Computed values

compound & symmetry & functional & shear modulus [GPa] & Young's modulus [GPa] \\
\hline
Ca5Ga3 & I4/mcm & r2SCAN & 18 & 47 \\